Computed values

## Al on Si's site near the interface of nitrided SiO2 on the polar faces of 4H-SiC, 3.1 Å into the 4H-SiC from interface 1, the Si face, (0001), of 4H-SiC against nitrided SiO2
HSE06 results
remark: one site in one model; shallow levels aren't counted
equilibrium defect charge at EF − EV = 0, referenced to the 4H-SiC valence band: 0.00 e
q(EF = EC), 4H-SiC: -1 e